formula  method  remark  Eth (thermochemical, 0 K) [eV]
dissociative ionization of gaseous FeF(CO)2 by electron impact to give FeF(CO) + CO⁺ + 2 e⁻  r2SCAN-D4//ωB97X-D3(BJ)  not checked against measurements; a ground state's spin is unsure  14.88
gas-phase dissociative ionization e⁻ + SnMe2(OH) → SnMe(OH) + CH3⁺ + 2 e⁻  ωB97M-V//ωB97X-D3(BJ)  not checked against measurements  11.00
gas-phase dissociative ionization e⁻ + VO(OiPr)2 → VO(OiPr) + OiPr⁺ (rearranged) + 2 e⁻  B2GP-PLYP-D3(BJ)//ωB97X-D3(BJ)  not checked against measurements  10.28
dissociative electron attachment to gas-phase SiCl2(NH2) producing SiCl2⁻ and NH2  B2GP-PLYP-D3(BJ)//ωB97X-D3(BJ)  not checked against measurements  1.60